Computed values

formula; space group; system; functional; pairing energy for (B_Si–O_C)[1+] from B_Si[1−] + O_C[2+] (positive means attraction) [eV]; pairing energy for (B_Si–O_C)[0] from B_Si[1−] + O_C[1+] (positive means attraction) [eV]
4H-SiC; P63mc; B on Si's site next to O on C's site; HSE; 2.48; 1.72